Computed values

Compound & Symmetry & Case & Method & Remark & Result \\
\hline
ZrSnS₃Se & P3m1, #156 & +1.5% uniaxial strain along [1-100] & HSE06@PBE & - & theoretical E_gap 1.18 eV \\
Mg₃ZnCd₂S₃Se₃ & Cm, #8 & +3% uniaxial strain along [010], other dimensions held & DFT-r2SCAN & - & theoretical minimum direct band gap 2.079 eV \\
vanadium iron phosphide (VFeP) & F4̄3m, #216 & - & PET-OMat-S (machine-learned potential) & - & formation energy from the elements -0.70 eV/atom \\
intermetallic Ag₂GaSn & P6̄m2, #187 & - & DFT-PBE & doubtful & mean carrier speed at the Fermi energy 9.200 10⁵ m/s \\